Task: estimate the r²SCAN+rVV10 result for CeRbS2 (No. 166).
Answer: average Bader charge of Rb 0.80 e, average Bader charge of Ce 1.89 e and average Bader charge of S -1.34 e